First-principles data

Mo₂SeTe₃ in Pm, sheet, number of layers: 3 / SG4 (remark: doubtful) / work function 4.3 eV
Ta₅VMo₄ in P4/mmm, (110) slab, 6.8 Å thick film / WC / work function 4.5 eV
Zr₃TiTe₈, Cl at the Te position (ClTe) (next to 1 Ti and 2 Zr) in a sheet, 1 out of 24 / GGA-PBEsol / work function 4.8 eV
YPt₂Ga, (10-10) film, approximately 11 Å thick, indexed in the ordered unit cell, with Ni on the outermost Pt sites / GGA-PBEsol / work function 3.5 eV
Zr₂Ta₃Ir in P6₃/mmc, (101̄0) slab, 4.8 Å thick film / HSE06 / work function 3.7 eV
Hf₂NiZnN in P4/nmm, (101) slab, 13.0 Å thick film / HSE06 / work function 4.1 eV
LaPt₃Al₂ in Cmcm, (110) slab, 19.0 Å thick film / r2SCAN+SOC / work function 3.7 eV
SrLa₂ in I4/mmm, (110) slab, 7.9 Å thick film / HSE06 / work function 2.7 eV
V₄ZnAlC₂ in P6̄m2, (112̄0) slab, 7.2 Å thick film / GGA-PBEsol / work function 3.8 eV
NiAu2Sn4 in C2/m, (001) surface, 11.5 Å film / HSE06 / work function 4.6 eV
Mo₃Al₈ in C2/m, (100) slab, 9.0 Å thick film / MGGAC / work function 4.1 eV
UPt3 in P63/mmc, (0001) surface, 9.9 Å film / LDA / work function 4.6 eV